Pt on C's site in C (Fd-3m) was studied in DD-RSH-CAM, where its distance from the Pt atom to its nearest neighbour, C (charge +2) equals 1.84 Å, its displacement of the Pt atom from the lattice site (charge +2) equals 0.03 Å, its distance from the Pt atom to its nearest neighbour, C (charge +1) equals 1.85 Å, its displacement of the Pt atom from the lattice site (charge +1) equals 0.09 Å, its distance from the Pt atom to its nearest neighbour, C (charge 0) equals 1.83 Å and its displacement of the Pt atom from the lattice site (charge 0) equals 0.22 Å.